Compound & Space group & System & Functional & Remark & Result \\
\hline
C15 CaAl2 & Fd-3m & - & PET-OMat-S (machine-learned potential) & - & min. optical phonon freq. at Γ (imag. as negative) 178.4 cm^-1 \\
NaBaCeSbO6 & F-43m & -1% uniaxial strain along [111] & GGA-PBEsol & doubtful: the cells may differ in a second way, such as a distortion that only some of them made, so their differences needn't come from the stated change & average nearest-neighbor distance ⟨d$_{NN}$⟩ 2.187 Å; shortest bond length from Ce to its first coordination sphere 2.194 Å; longest center-to-vertex distance in the Ce coordination polyhedron 2.204 Å \\
Ti3IrSi4 & Pm & -3% uniaxial strain along [001], other dimensions held & LDA & - & theoretical bandgap energy 0.00 eV \\
ZrHfO4 & P-4m2 & -1% biaxial strain in the (001) plane & GGA-PBE & - & mean atomic volume 11.2 Å³ per atom \\
ordered Na$_{0.5}$Li$_{0.5}$S & P3m1 & +1.5% biaxial (0001) strain at constant perpendicular cell length & GGA-PBEsol & - & energy difference ΔE with respect to the unstrained lattice 2.072 meV/atom; mean biaxial stress (tension positive) 1.245 GPa \\
yttrium scandium indium nitride Y$_{2}$Sc$_{2}$InN$_{5}$ & I4/mmm & +1% biaxial (001) strain at constant perpendicular cell length & GGA-PBE & - & theoretical E$_{g}$^dir 0.368 eV \\
iron manganese oxide FeMnO$_{2}$ & C2/m & - & LDA & doubtful & electronic density of states near the Fermi level (within about 0.4 eV) 0.791 states/eV per atom \\
TaSiC$_{2}$ & P3m1 & - & SevenNet-l3i5 (machine-learned potential) & without LO-TO splitting & ω$_{max}$(Γ) 828 cm^-1 \\